According to r²SCAN, a Si dangling bond (backed by three Si, a centre of the Pb family) with added O near the interface of Si4O5N2 on (001) silicon (distance from interface 1 into the Si: 0.9 Å) (remark: one site in one model; the site was built around H, so may be tight; a lower structure may be missing; the passivant also bonds to other atoms; its rebonding leaves an atom further out short of a bond; not checked against measurements) has a ΔE_pass (molecular O2 reference, EF at Si midgap, negative if exothermic) of -3.73 eV and a passivation energy using H2O, liberating H2, negative when exothermic, with EF at gap centre of Si of -1.24 eV.